DFT results

Hf₂CrN (hafnium chromium nitride) [P6₃/mmc]; OFR2 (remark: not the ground state); net moment: 0.55 μB/atom
intermetallic SrNiGa₃ [I4mm]; r2SCAN; phonon-limited resistivity at 300 K: 18.9 μΩ cm
intermetallic TiNbMoAl [P4mm]; SevenNet-0 (machine-learned potential); energy of formation: -0.34 eV/atom
Ga₃PAs₂ [P3m1]; PBEsol (remark: without LO-TO splitting); top optical phonon: 354 cm-1
intermetallic Au₂PdCuIn₂ [C2]; MACE-MPA-0 (machine-learned potential); energy of formation: -0.19 eV/atom
intermetallic Sr₈RuIr₃ [Pm3̄m], uniaxially strained by +1% along [111]; LDA; density of states within about 0.4 eV of the Fermi level: 0.674 states/eV per atom; energy relative to the unstrained cell: 0.111 meV/atom; uniaxial stress, positive in tension: 0.136 GPa
InAl3N3P [Pm]; PBEsol; volume: 13.7 Å³/atom
SrNi₂As₂ (strontium nickel arsenide) [I4/mmm]; OFR2; density of states within about 0.2 eV of the Fermi level: 0.626 states/eV per atom